[Boltzmann equation in the hybrid HSE06] Mg3ZnTe4 (P-43m), temperature: 300: direction-averaged lattice thermal conductivity κ_lat at 300 K from the HSE06 phonon BTE = 11.29 W/m-K, smallest eigenvalue of κ_lat (HSE06, phonon BTE, T = 300 K) = 11.29 W/m-K, anisotropy factor κ_lat(max)/κ_lat(min) at T = 300 K from the BTE with the HSE06 hybrid functional = 1.00, mean ratio of phonon linewidth to phonon frequency at 300 K from the Boltzmann equation with HSE06 force constants = 0.97 %, HSE06 BTE fraction of phonon thermal conductivity arising from intermode tunneling at 300 K = 1.05 %